Simulation summary

Calculations on an O atom (bonded to 3 Hf at 1.98 to 2.16 Å; 1.6 Å from the defect's centre; 0.9 Å into the amorphous HfO2 from the SiO2/HfO2 interface nearest the channel's upper face) at an O vacancy (charge 0; 1.6 Å into the amorphous HfO2 from the SiO2/HfO2 interface nearest the channel's upper face) in a stack of HfO2/SiO2 on a (001)-oriented silicon substrate with hybrid DFT (HSE06) (remark: one small model of the interface; atoms move off their sites; the defect has rebonded away from its first site) yield a net charge on O from ground-state IAO population analysis of -0.69 e.